DFT results

B solute atom at the [001] symmetric tilt Σ5 (210) grain boundary in face-centred cubic Au (best interstitial site found, one segregated atom per 0.76 nm² of boundary plane) was studied in DFT (r2SCAN) (remark: this method missed its lab check), where its solute trapping energy relative to an interstitial site in bulk Au, negative if trapped equals -0.71 eV.
Within DFT-PBEsol, polar orthorhombic (Pca21) Hf0.25Zr0.75O2 with Ga on 12.5% of the cation sites and compensating vacancies on 3.12% of the O sites (stress-free, one quasi-random Zr21Hf7Ga4O62 cell, single domain, axis 1 the long one and 3 along the polarization as counted from fluorite) (remark: not checked against measurements; the polar phase is strongly distorted; uncertain, as one strain is very soft) is found to have a d33 of -2.3 pm/V, a d31 of 0.6 pm/V, a d32 of -5.0 pm/V, a d15 of -1.2 pm/V and a d24 of 15.5 pm/V.
Within r2SCAN+rVV10, the reaction Al* + 3 F* + 3 Hacnac(g) → Al(acnac)3(g) + 3 HF(g) (acnac = 4-iminopent-2-en-2-olate) at the added Al atom (originally bonded to 5 F) on alpha-AlF3 (01-12) slab with one surplus AlF3 formula unit on the surface (1.92 nm² supercell) (remark: this method missed its lab check on which materials etch) is found to have an overall ΔE per removed atom of 3.08 eV.
substitutional As on one Si site 0.4 Å below the Si-terminated ZrSi2(021) surface (lattice parameters c < a < b) was studied in rev-vdW-DF2 (remark: this method missed its lab check on pure metals), where its substitutional incorporation energy (As source: gaseous AsH3 minus 3/2 H2, Si sink: crystalline Si) equals -1.90 eV and its segregation energy relative to the equivalent site 5.3 Å below the surface (negative if this site is favored) equals -0.93 eV.
initially bare Ru(10-10), after adsorbing 1.1 F per nm² (0.92 nm² cell) was studied in r2SCAN+rVV10 (remark: r2SCAN+rVV10's magnetism here may be an artefact), where its back bonds broken per computational cell equals 0.
Within hybrid DFT (HSE06), a substitutional Be impurity at the Ga site (BeGa) in GaN (charge 0, spin 1/2, about C3v symmetry, nucleus: N with 1 Be at 1.71 Å and 3 Ga at 1.95 to 1.97 Å, 3.31 Å from the atom with the most spin, mean of 3 alike) is found to have a ¹⁴N isotropic hyperfine coupling constant of 1.42 MHz, an axial part b of the ¹⁴N hyperfine interaction (A∥ = a_iso + 2b) of 1.09 MHz, a quadrupolar coupling constant CQ for nitrogen-14 of -0.87 MHz, an asymmetry parameter of the electric-field-gradient (EFG) tensor of 0.71, a spin density integrated over the atom's Voronoi cell of 0.018 electrons and an atomic s spin population ρs (PAW sphere) of 0.001 electrons.
Within DFT (r2SCAN), an In atom (bonded to 4 O; 3.79 Å from the defect) at interstitial H (charge -1; as H on metal; nearest metals Zn at 1.6 Å, In at 2.1 Å, In at 2.6 Å, In at 3.0 Å and In at 3.4 Å) in amorphous indium gallium zinc oxide with an atomic ratio of In:Ga:Zn = 2:1:2 (remark: such values missed their lab check, which had only other elements; a learned potential made the glass; usually not the lowest form at this charge) is found to have a quadrupole coupling constant C_Q of ¹¹⁵In of 212 MHz and an EFG tensor asymmetry of 0.82.
A C atom (in C12H33HfN4; bonded to 3 H and C; one of 4 alike) of reacted Hf(NEtMe)4 (turned into C12H33HfN4 (with H from the slab, on Ga and O)) on amorphous InGaZnO4 with 6.9 OH groups/nm² (surface concentration Γ = 0.43 nm⁻²) was studied in PBEsol ΔSCF on r2SCAN+rVV10 geometries (remark: not checked against measurements; one small patch, and a learned potential made the glass; the surface is metastable, as it has a lower form; other products may be lower), where its C 1s CLS (ref.: C bonded to 3 H and 1 C in gaseous Hf(NMeEt)4) equals -0.42 eV.